Calculated properties

DFT-r2SCAN predicts that Zr2In3 in Fdd2, no. 43 has a ρ × λ (worst axis) of 31.9 ×10⁻¹⁶ Ω m². DFT-r2SCAN predicts that Ca2Cu4AlGe3 in P-4m2 has a nearest-neighbour Cu–Ge distance of 2.41 angstrom, a nearest-neighbour Cu–Al distance of 2.48 angstrom and a nearest-neighbour Ca–Ge distance of 3.09 angstrom. r²SCAN+rVV10 gives Cu2At3 in Imm2, no. 44 a Re(ε) at 633 nm of 2.9 and an optical dielectric constant (imaginary part, 633 nm) of 0.99. DFT-r2SCAN gives AgIrF7 in Pnma, no. 62 an enthalpy of formation of -1.56 eV per atom. DFT-r2SCAN gives Ir3Zn4 in P63/m a nearest-neighbour Ir–Zn distance of 2.57 angstrom and a Zn–Zn nearest-neighbor distance of 2.61 angstrom. r²SCAN+rVV10 gives FrIBr2 in R-3m, no. 166 an average Bader volume of Fr of 42.2 Å³, an average Bader volume of I of 41.6 Å³ and an average Bader volume of Br of 37.2 Å³. DFT-r2SCAN gives TbMn4Al8 in I4/mmm, no. 139 a g(E_F) of 0.30 per eV per atom. r²SCAN+rVV10 predicts that VC10N2H8F3 in I222, no. 23 has a mean Bader effective charge Q_B of N of -1.35 e, a mean Bader effective charge Q_B of H of 0.12 e, a mean Bader effective charge Q_B of V of 2.06 e, a mean Bader effective charge Q_B of C of 0.19 e and a mean Bader effective charge Q_B of F of -0.74 e.